ordered Ge0.4Si0.6 (space group C2/m), Ge-site In (next to 1 Ge and 3 Si), on 1 of 12 sublattice sites by rev-vdW-DF2 (remark: doubtful: it includes the strain energy of another functional's geometry) => substitution energy E_sub 1.04 eV
Ta2Sc5LuO14 (space group C2) by r²SCAN (remark: doubtful: it includes the strain energy of another functional's geometry) => formation energy referenced to the C2221 phases of Lu3TaO7 and Sc3TaO7 -14.88 meV/atom
SiSn (space group P3m1), (11-20) surface, 4.2 Å film, hydrogen-capped by HSE06@PBE => calculated Eg (direct) 2.613 eV
SnTiS2Se2 (space group Pm), 2D sheet, layer count 1 by LDA => DOS(EF) 0.199 states/eV per atom
Rh3Hf3Si2Ge (space group P-6) by LDA (remark: doubtful: it includes the strain energy of another functional's geometry) => formation energy referenced to the P-62m phases of HfRhGe and HfRhSi -10.37 meV/atom
WZnO4 (space group P2/c), (001) facet, 5.0 Å thick layer by GGA-PBE => CBM depth below vacuum 3.99 eV
VNbC (space group P3m1), (11-20) facet, 4.5 Å thick layer by r²SCAN => average nearest-neighbor distance ⟨dNN⟩ 2.018 angstrom, film thickness t from the outermost nuclear positions 2.954 angstrom, minimum nearest-neighbour distance 1.965 angstrom
Cu2Sb-type AlMnGe, (001) facet, 11.7 Å thick layer by LDA => D(E) averaged from about 0.2 eV below to about 0.2 eV above EF 0.712 states/eV per atom, spin polarization around the Fermi energy -29.36 %, highest spin magnetic moment among all atomic sites 1.823 μB